Q: What does PBEsol on HSE06 geometries give for P on C's site next to vanadium (V, which isn't a vacancy) on Si's site in 4H-SiC (P63mc) (4H polytype, charge 0, spin 1, on the quasi-cubic site of C and the quasi-cubic site of Si, about C3v symmetry)?
A: The net spin on all the C atoms is 0.19 electrons, the net spin on all the P atoms is 0.04 electrons, the net spin on all the Si atoms is 0.24 electrons and the net spin on all the V atoms is 1.52 electrons.